Simulation summary

Task: estimate the optB88-vdW result for Bi3SbS2TeSe3 in Cm.
Answer: ΔE_mix vs. Cm Bi3SbS2Te4 and Cm Bi3SbS2Se4 -17.88 meV atom⁻¹